Calculated properties

Compound, Space group, Case, Theory, Remark, Result
Ga1 Sc3, Pm-3m, -, DFT-HSE06, -, wavenumber of the lowest-lying optical phonon at the Brillouin zone centre (negative if imaginary) 136.9 cm^-1
Mn1 O6 Sn1 Sr2, I4/m, -, DFT-PBEsol, -, cell volume per atom 12 Å^3/atom
Ag1 N1 Ti2 Zr1, P4/mmm, -, DFT-r2SCAN, without LO-TO splitting, ω_max(Γ) 612 cm^-1
Mo5 Nb2 Ta1, I4/mmm, -, DFT-HSE06, -, calculated bandgap energy 0.0 eV
Cd1 Se4 Te1 Zn4, R3m, -, SevenNet-l3i5 (machine-learned potential), -, wavenumber of the lowest-lying optical phonon at the Brillouin zone centre (negative if imaginary) 24.67 cm^-1
Ga2 In1 P2 Sb1, Cm, -, DFT-PBEsol, -, longitudinal acoustic velocity (polycrystalline average) 4.823 km/s; transverse sound velocity v_t of the polycrystalline aggregate 2.740 km/s; Debye temperature from elastic constants 312.9 K
Al2 V1, Cmmm, -, HSE12s, -, calculated bandgap energy 0.0 eV
Pt5 Y1, F-43m, -, DFT-PBEsol, -, enthalpy of formation -0.6 eV per atom
Ge2 O1 Sb2, Cmc21, -, DFT-PBEsol, without LO-TO splitting, ω_max(Γ) 573 cm^-1
Sr2AlO4, I4/mmm, -, rMS-RPBEl, -, cell volume per atom 13 Å^3/atom
C15 NbCr2, Fd-3m, -, DFT-r2SCAN, without LO-TO splitting, ω_max(Γ) 409 cm^-1
Cd1 Hg1 Mg2 Se4, I-4, -, DFT-HSE06, -, enthalpy of formation -1.0 eV per atom
Tl3GaO4Cl4, Fmm2, -, r2SCAN+D3(BJ), -, electron band mass 0.28 m₀
Ga2 H6 Ra1, R3m, -, PET-MAD-S 1.6 (machine-learned potential), -, modulus of rigidity (Hill average) 7.47 GPa; modulus of elasticity (Hill average) 19.40 GPa; elastic constant C11 33.82 GPa; elastic constant C12 24.42 GPa; elastic constant C13 -0.87 GPa; elastic constant C33 34.99 GPa
Au4 Hf1 Mn1, C2/m, shear strain of +4.5% between the [010] and [100] directions, DFT-r2SCAN, -, average nearest-neighbor distance 2.785 Å; shortest Mn–neighbor distance in the first coordination shell 2.760 Å; d_max from Mn to its first coordination shell 2.943 Å
F6 K1 Rh1, R-3, under 10 GPa, MS0, -, magnetic moment per atom 0.2 μB per atom
Cs1 Ir1 S2, P63/mmc, -, rSCAN, -, enthalpy of formation -0.8 eV per atom
Al1 As2 Ga2 In1 P2, Cm, -, MACE-MPA-0 (machine-learned potential), -, frequency of the highest optical mode at Γ in the computed cell 402.4 cm^-1; mixing energy relative to In3AlP2As2 and Ga3AlP2As2 in the Cm structure 17.62 meV per atom
L1₂-ordered Pt3Ag, -, -, DFT-PBEsol, without LO-TO splitting, ω_max(Γ) 205 cm^-1
In1 Si1 Te3, P-31m, "-2.4% strain along the [1-100] axis, no transverse cell relaxation", DFT-r2SCAN, -, "calculated direct gap E_g,dir 0.941 eV"
ZrTiV2N4, Pmmm, -, DFT-PBEsol, -, wavenumber of the lowest-lying optical phonon at the Brillouin zone centre (negative if imaginary) 129.2 cm^-1
Hf1 Ir1 Mo1 Zr1, P4mm, -, vdW-DF2, doubtful: it includes the strain energy of another functional's geometry, enthalpy of formation -0.5 eV per atom
Ga1 La7 O12, P1, -, DFT-PBEsol, -, cell volume per atom 16 Å^3/atom
Pb3 Pt2 Se2 Te3, R3m, -, SevenNet-l3i5 (machine-learned potential), -, cell volume per atom 27 Å^3/atom